Computed values

amorphous gallium-zinc oxide (1:5 Ga:Zn), O atom (of those within 4 Å) whose 1s level changes most at an O vacancy (charge 0)
functional: r²SCAN with a full core hole
remark: such values missed their lab check; a learned potential made the glass; some sites include a lasting rearrangement of the glass
change in centroid energy of an atom's O K-edge absorption on introducing the defect, average of 28 sites: 0.03 eV
O K-edge XAS center-of-mass shift relative to the same atom with no defect (bottom of the range over 28 sites): -0.27 eV
first-moment (centroid) shift ΔE of the O K-edge absorption versus the same atom in the defect-free host, highest of 28 sites: 0.34 eV
standard deviation (1σ) of the O K-edge absorption centroid shift over 28 sites: 0.15 eV
shift in the centre of gravity of the O K-edge absorption with respect to the same atom in the absence of the defect, mean across the 8 sites with 1 Ga and 2 Zn bonded neighbours: 0.10 eV
shift in the centre of gravity of the O K-edge absorption with respect to the same atom in the absence of the defect, mean across the 6 sites with 1 Ga and 3 Zn bonded neighbours: -0.11 eV

a single Cr adatom on Ag(100)
functional: transition-state theory on r²SCAN+rVV10
remark: this method missed its lab check on barriers
single-path hopping rate in the most favorable direction at 25 °C: 87000 s⁻¹
single-path hopping rate in the most favorable direction at 100 °C: 2.9e+06 s⁻¹
single-path hopping rate in the most favorable direction at 250 °C: 1.6e+08 s⁻¹
single-path hopping rate in the most favorable direction at 400 °C: 1.5e+09 s⁻¹

Ti on the Al site at the Σ11 (113)[1-10] symmetric tilt GB in L1_2 Al3Sc, solute coverage of 0.9 nm⁻²
functional: PBEsol + Landauer transport
remark: the same calculation in r2SCAN missed its lab check on pure metals' clean boundaries; the functionals differ widely on the added resistance; what a magnetic solute adds depends strongly on the functional; the functionals differ on the solute's moment; may not be converged
specific resistance for spin-up electrons: 3.21 fΩ m²
AR_↓: 3.58 fΩ m²

a-InGaZnO (In:Ga:Zn = 4:1:1), O atom (neighbours In at 2.10 Å (which has 5 O), In at 2.12 Å (6 O), In at 2.16 Å (6 O), In at 2.24 Å (6 O)), defect-free, melt-quenched sample 2, broadened by 1 eV, energy scale aligned to the experimental peak of ZnO
functional: LAK with a full core hole on r²SCAN geometries
remark: not checked against measurements; a learned potential made the glass
peak absorption cross section at the oxygen K edge (1st peak out of 4): 0.85 Mb
X-ray absorption cross-section σ at the 2nd of 4 O K-edge peaks: 0.71 Mb
σ_peak (O K-edge XAS, peak 3 of 4): 0.90 Mb
O K-edge absorption cross section at the 4th of 4 peaks: 0.33 Mb

NV (P-6m2, no. 187), F in an interstitial position (F_{i}), ground-state configuration, F adjacent to 3 V and 6 N, F2 gas as the F reservoir
functional: r²SCAN+rVV10 on rescaled r²SCAN geometries
remark: not checked against measurements
heat of solution without zero-point correction: 1.87 eV
ΔE_sol (with r2SCAN ZPE correction): 1.97 eV

the reaction Nb(CH3)3Cl2* → Nb(CH3)3Cl* + Cl* on Si-terminated NbSi2(10-12) precovered with 5.2 I per nm², 1.53 nm² cell
functional: harmonic transition-state theory on r²SCAN+rVV10//rev-vdW-DF2
remark: the same calculation in rev-vdW-DF2 missed its lab check on clean surfaces' barriers; the surface itself rearranges; the layer rearranges into a higher form than its reference, and a lower one may exist; may be too fast, as any rise to the separated fragments isn't counted
200 °C forward rate constant, log10(k/s⁻¹): -13.6
300 °C forward rate constant, log10(k/s⁻¹): -10.0
400 °C forward rate constant, log10(k/s⁻¹): -7.5
log10 of the reactive sticking probability at 300 °C, assuming no blocking by the layer: -21.1

the gas-phase oxidative addition MoCl4 + H2S → MoH(SH)Cl4
functional: PBE0-D3(BJ)//ωB97X-D3(BJ)
remark: the same calculation in ωB97M-V missed its lab check on activation energies
enthalpic barrier at 298 K from infinitely separated reactants along the triplet reaction path: 216.3 kJ mol⁻¹

*CH3C(CH3)NCHCH2 → *CH3C(CH3)NCHCH + *H on Ni2Al3(10-11) (Al-terminated)
functional: harmonic transition-state theory on optB88-vdW//rev-vdW-DF2
remark: the same calculation in rev-vdW-DF2 missed its lab check on barriers
200 °C forward rate constant, log10(k/s⁻¹): 1.8
300 °C forward rate constant, log10(k/s⁻¹): 3.8
400 °C forward rate constant, log10(k/s⁻¹): 5.2
log10 of the reverse reaction rate per site in s⁻¹ at unit coverages and 300 °C: 4.2
log10 γ at 300 °C, γ = reaction probability per gas-surface collision: 0.0

hydroxylated monoclinic HfO2(-111), with 2.3 terminal OH and 2.3 bridging OH per nm², reaction O-H* + InCl3 → O-InCl2* + HCl (first ligand exchange), 1.31 nm² cell
functional: r²SCAN+rVV10
Δμ_z per cell (z outward, surface after the step minus surface before, any gaseous product removed): 0.01 e Å

amorphous In-Ga-Zn oxide (In:Ga:Zn = 1:3:6), O atom (neighbours Zn at 1.86 Å (which has 3 O), Ga at 1.86 Å (4 O), Zn at 1.95 Å (4 O); 2.97 Å from the defect) at an O vacancy holding one H (charge +1; as H on metal; the missing O was bonded to 4 Zn; nearest metals Zn at 1.8 Å, Zn at 2.1 Å, Zn at 2.7 Å, Zn at 2.8 Å and Ga at 3.5 Å)
functional: r²SCAN
remark: not checked against measurements; a learned potential made the glass; without the cell's charged background, about 0.2 eV higher per unit of positive charge; with the core hole its sign may differ
O 1s binding energy shift in the initial-state approximation, relative to the O mean in the pristine film: 0.22 eV
O 1s binding energy shift in the initial-state approximation, relative to the same atom without the defect: 0.32 eV

CuAu-ordered GaAlAs2 (P-4m2), Sr on Al's site, an ordered alloy
functional: r²SCAN with HSE06 band edges + a polaron self-interaction correction
remark: may be too deep; this method missed its lab check
(0/−) level relative to the valence band maximum: 0.71 eV
(0/−) level's depth below the conduction band minimum: 1.13 eV

a-InGaZnO (In:Ga:Zn = 1:3:2), Ga atom (neighbours O at 1.82, 1.83, 1.85 and 1.89 Å; nearest metal In at 3.01 Å; 4.78 Å from the defect) at an O vacancy holding one H (charge 0; as H on metal; the missing O was bonded to 1 In and 2 Ga; nearest metals Ga at 1.8 Å, Ga at 2.0 Å, In at 2.4 Å, Zn at 3.3 Å and In at 3.6 Å)
functional: HSE06 on r²SCAN geometries
remark: a learned potential made the glass; this form is never the stable one in HSE06
s contribution to the local spin moment in the PAW sphere: 0.002 electrons
p-electron spin moment of the atom within its PAW sphere: 0.000 electrons
d spin density integrated over the atom's PAW sphere: 0.002 electrons

SiMe2(NMe2)2 adsorbed on hydroxylated wurtzite ZnO(0001), with 5.6 bridging OH per nm², molecularly adsorbed at 0.92 per nm²
functional: ωB97M-V//r²SCAN+rVV10
remark: not checked against measurements; the slab has an unscreened polarization field; a bond of the surface opens
adsorption energy E_ads (negative = exothermic): -1.45 eV

the aqueous reaction H3PO4 + Hf(OH)(OSiH3)3 → P(O)(OH)2(OHf(OH)(OSiH3)2) + SiH3(OH), undissociated molecules at 1 mol/L in pure water, no explicit solvent
functional: DLPNO-CCSD(T)/CBS//B3LYP-D4 plus ωB97M-V/SMD solvation
remark: checked against only a few measurements
ΔG at 25 °C: -4.0 kJ mol⁻¹

SiH3CH3* → SiH2CH3* + H* on NiSi(111), Ni/Si termination, 1.9 OCH(CH3)CH2NMe2 per nm² precoverage, 1.54 nm² cell, dmap: 1-dimethylamino-2-propoxide
functional: r²SCAN+rVV10//rev-vdW-DF2
remark: the same calculation in rev-vdW-DF2 missed its lab check on clean surfaces' barriers; an adsorbed state may be short-lived; the layer has a lower arrangement that the search missed; the saddle has no imaginary mode on a rigid slab; the barrier may be too low, as DFT didn't follow the whole path; the top lies below the separated reactants or products
E_TS − E_IS, with the adsorbed reactant as initial state: -0.14 eV

the reaction CH3CH2OH* → CH3CHOH* + H* on Ir(111) precovered with 2.9 CH2CHCH2 per nm², 1.03 nm² cell
functional: RPBE//rev-vdW-DF2
remark: not checked against measurements
reaction energy with each species adsorbed separately: 0.58 eV

solid Ru(C17H29)(CO)2H (C17H29 has SMILES CC(C)c1c[c-](C(C)C)c(C(C)C)c1C(C)C), ordered model of a disordered molecular solid, C2/c symmetry, primitive-cell Z = 4
functional: rev-vdW-DF2
remark: this method missed its lab check on differences between like compounds
zero-point energy contribution to the sublimation enthalpy: -3.3 kJ mol⁻¹

zero-bias MIM junction of FE HfO2(111) (Pca2_1) with Ru(0001) on both sides, 6 cation planes thick, hcp Ru strained to fit the film, abrupt single-domain model, polarization counted from cubic fluorite, with 1 O removed for each outermost cation at its top interface, polarized toward the top interface
functional: RPBE on r²SCAN+rVV10 geometries
remark: not checked against measurements
out-of-plane E-field in the film (negative if depolarizing): -2.3 MV/cm

a 6-atom Fe cluster on Ti(0001), lowest form found, unreacted with the surface
functional: GGA-PBEsol
remark: the same calculation in r2SCAN+rVV10 missed its lab check; includes a change of the slab's own moment; a larger cell may hold a lower, longer shape; the program warned about an electronic state; the slab's magnetism may be an artefact; its magnetic state differs between methods
island binding energy per atom with respect to well-separated adatoms (> 0 if bound): 0.09 eV
dissociation energy for loss of one atom as an isolated adatom: 0.15 eV
formation energy per atom relative to the bulk metal: 0.31 eV
energy released per atom on forming the adsorbed cluster from free gas-phase atoms (positive if exothermic): 5.35 eV
fragmentation energy into adsorbed clusters of 4 and 2 atoms: 0.44 eV

amorphous Al3O3N, one triplet O2 molecule, at one cell's lowest site, centred 1.72 Å from the nearest atom of the undisturbed glass, closest contact O to Al 1.98 Å, at rest
functional: r²SCAN+rVV10
remark: a learned potential made the glass; bonds of the glass change; the search can miss sites where the gas takes an electron or reacts; the gas is partly an ion, which semilocal DFT favours; some of the gas's spin passes to the glass
net charge of the molecule from Bader analysis: -0.58 e
fraction of the free-molecule spin retained on the molecule: 0.73
intramolecular bond distance: 1.293 Å
displacement of the most displaced atom of the amorphous host: 0.68 Å
strain energy of the glass network: 0.89 eV
strain energy not recovered on removing the gas: 0.06 eV

an SnS-type monolayer of SiS, uniform polarization reversal at fixed lattice
functional: HSE06 on r²SCAN+rVV10 geometries
remark: not checked against measurements; not at this method's own saddle
polarization switching barrier: 980.44 meV per 4-atom cell

CuAu-type As2GaIn, Te–Be complex (Te_{As}–Be_{Ga}), In and Ga in alternate (001) planes (the real alloy is mostly random), charge 0, atom: Be with 3 As at 2.27 to 2.29 Å and 1 Te at 2.56 Å, part of the defect
functional: r²SCAN ΔSCF
remark: such values missed their lab check, which had only other elements; one k-point can split like atoms by about 0.3 eV
Be 1s core-level shift with respect to Be_Ga in the -1 charge state: 0.43 eV

zero-bias MIM junction of FE Hf0.5Zr0.5O2(001) (Pca2_1) with W(110) on both sides, film: ordered alloy of 8 cation planes, electrodes: bcc W strained to the film, interfaces: abrupt, single domain, P reference: cubic fluorite, added N at top interface: 1/2 per outermost cation, P direction: toward top interface
functional: LDA on r²SCAN+rVV10 geometries
remark: not checked against measurements
shift in the top-electrode electron injection barrier, referenced to the stoichiometric interface: -0.05 eV

amorphous In-Zn oxide (In:Zn = 1:3), O atom (bonded to 3 In; 2.75 Å from the defect) at interstitial H (charge +1; as a hydroxyl; nearest metals Zn at 2.3 Å, In at 2.5 Å, In at 2.5 Å, In at 2.7 Å and In at 2.8 Å)
functional: r²SCAN
remark: not checked against measurements; a learned potential made the glass; without the cell's charged background, about 0.2 eV higher per unit of positive charge; with the core hole its sign may differ
O 1s binding energy shift in the initial-state approximation, relative to the O mean in the pristine film: -0.20 eV
O 1s binding energy shift in the initial-state approximation, relative to the same atom without the defect: 0.12 eV

sapphire (Al2O3), interstitial Al (Al_{i}), net spin moment: 1 μB for charge 0, 0 μB for charge -1, metastable defect configuration for charge 0
functional: HSE
(0/−) level relative to the valence band maximum: 7.04 eV
(0/−) level's depth below the conduction band minimum: 1.07 eV

bare β-Si3N4 (0001) surface, surface N atom (bonded to 2 Si, and to C and Mg of the adsorbate; 0.5 Å below the adsorbate-free surface's top heavy atom) beside reacted MgCp2 (split into C5H5Mg (on N and Si) and C5H5 (on Si)), areal coverage of 0.67 per square nanometer
functional: HSE06 ΔSCF on r²SCAN+rVV10 geometries
remark: its lab check passed, but had no case like this; the surface is metastable, as it has a lower form; other products may be lower
binding energy E_b of the nitrogen 1s level with respect to the vacuum level of the surface without adsorbates (calibrated to one measured line): 403.59 eV
binding energy offset of the nitrogen 1s photoemission peak from the substrate's own peak: 0.94 eV

adsorbate-free Ru(0001), band of the C-H stretch of CH3 bonded to N (the 7th highest in wavenumber of 7 such; one mode per cell) at the reacting site after the step Ta(NMe2)5 → Ta(NMe2)4* + NMe2*, in-plane cell area of 1.0 nm²
functional: GGA-PBEsol
remark: not checked against measurements; another conformer than in r2SCAN+rVV10; the product may have lower forms
out-of-plane IR intensity per cell: 0.4 km/mol

Pca2₁ ZrO2, (101) film, -2% biaxial strain, homogeneous switching via the tetragonal phase
functional: GGA-PBEsol
remark: not checked against measurements
energy barrier to polarisation reversal, ΔE_b: 42.3 meV per formula unit
c-axis spontaneous polarization, half the polarization change on switching: 59.1 μC/cm2

cubic O3Sc2 (Ia-3, no. 206), O vacancy (V_{O}), spin magnetic moments of 0 and 1 μB in charge states 0 and -1, respectively
functional: DD-r²SCAN
(0/−) level relative to the valence band maximum: 6.02 eV
(0/−) level's depth below the conduction band minimum: 0.69 eV

a-SiO2 (1.4 free OH nm⁻²), etch step (*O)3SiF + H2O(g) → (*O)2SiF(OH) + *OH (H2O breaking the Si-O back bond), reacting Si: initial d(Si-F) = 1.58 Å, d(Si-O) = 1.63, 1.63, 1.65 Å, 1.65 Å bond broken, 1.45 nm² supercell
functional: r²SCAN+rVV10
remark: one patch of a glass that a learned potential made; one site of one small amorphous model; the surface is metastable, as it has a lower form
ΔE_ZPE, adsorbed reactant to TS: -0.07 eV
vibrational zero-point correction to the saddle-point energy relative to the infinitely separated reactants: 0.07 eV
ΔZPE for reactant adsorption: 0.14 eV
ΔZPE of reaction, from isolated reactants to product: 0.11 eV

a-InGaZnO (In:Ga:Zn = 1:4:1), O atom (bonded to 1 In and 2 Ga; 2.96 Å from the defect) (the higher in shift of 2 such) at an O vacancy (charge +2; the missing O was bonded to 1 In, 2 Ga and 1 Zn; nearest metals In at 2.4 Å, Ga at 2.5 Å, Zn at 2.7 Å, Ga at 2.8 Å and Zn at 3.2 Å)
functional: r²SCAN
remark: not checked against measurements; a learned potential made the glass; includes a lasting rearrangement of the glass; without the cell's charged background, about 0.2 eV higher per unit of positive charge; with the core hole its sign may differ
O 1s binding energy shift in the initial-state approximation, relative to the O mean in the pristine film: 0.05 eV
O 1s binding energy shift in the initial-state approximation, relative to the same atom without the defect: 0.13 eV

t-phase ZrO2 (P42/nmc) with 6.25% La (cation-site basis) and 1.56% compensating O vacancies (O-site basis), on a (111) polar-phase template at +1% epitaxial strain, in its own energetically favored orientation, one Zr30La2O63 quasirandom configuration
functional: GGA-PBEsol
remark: the same calculation in r2SCAN+rVV10 missed its lab check
energy relative to the polar orthorhombic Pca2_1 film: -0.5 meV per formula unit